Computed values

formula  system  method  remark  Bader charge on Kr [e]  greatest distance moved by any atom of the glass [Å]  strain energy stored in the glass [eV]
TiSi$_{2}$O$_{6}$ in non-crystalline form  one Kr atom, at one cell's lowest site, centred 3.07 Å from the nearest atom of the undisturbed glass, closest contact Kr to O 3.17 Å, at rest  r²SCAN+rVV10  a learned potential made the glass  0.01  0.10  0.01
a-Si:H with C_H = 10 at.% (simulation cell: H$_{12}$Si$_{108}$)  one Kr atom, at one cell's lowest site, centred 2.57 Å from the nearest atom of the undisturbed glass, closest contact Kr to H 2.68 Å, at rest  r²SCAN+rVV10  a learned potential made the glass  -0.02  0.13  0.03